Formula, Case, Theory, Remark, ε(3+/+) − Ev [eV], Ec − ε(3+/+) [eV], ε(0/-) − Ev [eV], Ec − ε(0/-) [eV]
hawleyite (CdS), As interstitial (As_i), DD-RSH-CAM, a lower state may be missing; the guest may have taken a host atom's site; this method missed its lab check, 1.13, 1.55, 2.36, 0.32